Within GGA-PBEsol, a free-standing 2D crystal of Pt2Pd2Se4Te3S (remark: doubtful: it includes the strain energy of another functional's geometry) is found to have a ΔHf of -0.19 eV per atom.